* P at the Σ3 (111)[1-10] symmetric tilt grain boundary of bcc Mo, area per solute atom of 0.69 nm²: DFT (r2SCAN) (remark: this method missed its lab check) segregation energy at the preferred site with respect to the substitutional position in bulk Mo (negative = exothermic) -1.83 eV